First-principles data

[DFT-r2SCAN] Ti4InAsN2 [P-6m2, no. 187]: shortest Ti–N distance = 2.09 Å, shortest Ti–As distance = 2.58 Å, shortest Ti–In distance = 2.99 Å
[r²SCAN+rVV10] BiPdIn2S6 [P21/m]: shortest Pd–S distance = 2.30 Å, shortest In–S distance = 2.55 Å, shortest Bi–S distance = 2.64 Å
[r²SCAN+rVV10] CuHgH2F8 [P-1, no. 2]: shortest H–F distance = 0.96 Å, shortest Cu–F distance = 1.75 Å, shortest Hg–F distance = 2.09 Å
[DFT-r2SCAN] RbTl2AlF6 [R-3m, no. 166]: shortest Al–F distance = 1.82 Å, shortest Tl–F distance = 2.76 Å, shortest Rb–F distance = 2.77 Å
[r²SCAN+U] Li2LaCeF8 [I-4]: shortest Li–F distance = 1.89 Å, shortest Ce–F distance = 2.38 Å, shortest La–F distance = 2.40 Å
[DFT-r2SCAN] CaPt4Si12 [Im-3, no. 204]: nearest-neighbour spacing d(Si–Si) = 2.39 Å, shortest Pt–Si distance = 2.43 Å, shortest Ca–Si distance = 3.23 Å
[DFT-r2SCAN] LiLuP4O12 [C2/c, no. 15]: shortest P–O distance = 1.49 Å, shortest Li–O distance = 1.97 Å, shortest Lu–O distance = 2.24 Å
[DFT-r2SCAN] TlGd(SeO4)2 [P-3m1, no. 164]: shortest Se–O distance = 1.61 Å, shortest Gd–O distance = 2.27 Å, shortest Tl–O distance = 3.09 Å
[DFT-r2SCAN] Au6ZnAl [P-6m2]: nearest-neighbour spacing d(Au–Au) = 2.81 Å, shortest Au–Al distance = 2.85 Å, shortest Au–Zn distance = 2.86 Å
[DFT-r2SCAN] Pt2AuIn2 [Immm]: nearest-neighbour spacing d(Pt–Pt) = 2.72 Å, shortest Pt–Au distance = 2.74 Å, shortest Pt–In distance = 2.84 Å
[r²SCAN+rVV10] Pm6US12 [R-3, no. 148]: shortest U–S distance = 2.55 Å, shortest Pm–S distance = 2.74 Å
[r²SCAN+rVV10] Tl3Bi2MnSe6 [C2/m, no. 12]: shortest Mn–Se distance = 2.66 Å, shortest Bi–Se distance = 2.93 Å, shortest Tl–Se distance = 3.15 Å
[r²SCAN+rVV10] La6Bi5Te [C2/m]: shortest La–Bi distance = 3.28 Å, shortest La–Te distance = 3.32 Å
[DFT-r2SCAN] Na2SeS3 [P21/c]: shortest Se–S distance = 2.19 Å, shortest Na–S distance = 2.83 Å
[DFT-r2SCAN] Sc6Rh5Si [Cmmm, no. 65]: shortest Sc–Rh distance = 2.77 Å, shortest Sc–Si distance = 2.81 Å
[DFT-r2SCAN] YMg5Au6 [P2/m]: shortest Mg–Au distance = 2.79 Å, shortest Y–Au distance = 2.95 Å
[DFT-r2SCAN] Al2(SeO4)3 [R-3, no. 148]: shortest Se–O distance = 1.62 Å, shortest Al–O distance = 1.88 Å
[DFT-r2SCAN] HfFeRuAl [F-43m, no. 216]: shortest Fe–Al distance = 2.68 Å, shortest Hf–Fe distance = 2.68 Å, shortest Ru–Al distance = 2.68 Å
[DFT-r2SCAN] CaAg2Ga3 [P6/mmm, no. 191]: shortest Ag–Ga distance = 2.72 Å, shortest Ca–Ag distance = 3.16 Å
[r²SCAN+U+rVV10] TlMoCl5 [P-1]: shortest Mo–Cl distance = 2.36 Å, shortest Tl–Cl distance = 3.25 Å
[r²SCAN+rVV10] Sb [Imm2]: nearest-neighbour spacing d(Sb–Sb) = 2.86 Å
[DFT-r2SCAN] Co2PdPt [P4/nmm, no. 129]: nearest-neighbour spacing d(Co–Co) = 2.44 Å, shortest Co–Pd distance = 2.62 Å, shortest Co–Pt distance = 2.65 Å
[DFT-r2SCAN] Th2Zn17-type Pr2Fe17 [R-3m, no. 166]: nearest-neighbour spacing d(Fe–Fe) = 2.40 Å, shortest Pr–Fe distance = 3.08 Å
[DFT-r2SCAN] Ru2ZnSi [Cmcm]: shortest Ru–Si distance = 2.34 Å, shortest Zn–Si distance = 2.63 Å
[DFT-r2SCAN] Cs2KZrF6 [R-3, no. 148]: shortest Zr–F distance = 2.12 Å, shortest K–F distance = 2.59 Å, shortest Cs–F distance = 3.13 Å
[r²SCAN+rVV10] K2BeSnS4 [I-4]: shortest Be–S distance = 2.13 Å, shortest Sn–S distance = 2.41 Å, shortest K–S distance = 3.11 Å
[DFT-r2SCAN] PdPt2Ag [P4/mmm, no. 123]: shortest Pd–Ag distance = 2.77 Å, nearest-neighbour spacing d(Pt–Pt) = 2.77 Å
[r²SCAN+rVV10] LiGaI4 [P2_1/c, no. 14]: shortest Ga–I distance = 2.54 Å, shortest Li–I distance = 2.86 Å
[r²SCAN+rVV10] InAlP2Se8 [P222]: shortest P–Se distance = 2.23 Å, shortest Al–Se distance = 2.39 Å, shortest In–Se distance = 2.58 Å
[DFT-r2SCAN] Ba2Mg12Au7 [P-6]: shortest Mg–Au distance = 2.66 Å, shortest Ba–Au distance = 3.47 Å
[DFT-r2SCAN] SrZnAl [P-6m2, no. 187]: shortest Zn–Al distance = 2.67 Å, shortest Sr–Zn distance = 3.39 Å
[r²SCAN+rVV10] Ba2Ag2ThSe5 [C2/m]: shortest Ag–Se distance = 2.61 Å, shortest Th–Se distance = 2.90 Å, shortest Ba–Se distance = 3.22 Å